Simulation summary

HSE06 on r2SCAN+rVV10 geometries run on HfO2 in the polar orthorhombic Pca2_1 phase, (111) film at -1% in-plane biaxial strain, single-domain switching, cross-plane oxygen motion through Pbcm finished: calculated VBM–CBM gap (at the transition state) = 5.91 eV
DD-PBE0 on r2SCAN+rVV10 geometries run on perovskite-type CaTiO3 with 2 Y on the Ti sublattice and 1 vacancy on the O sublattice per 8 formula units, minimum-energy configuration among those examined, symmetry P1, at zero applied stress (remark: not checked against measurements) finished: calculated VBM–CBM gap = 5.13 eV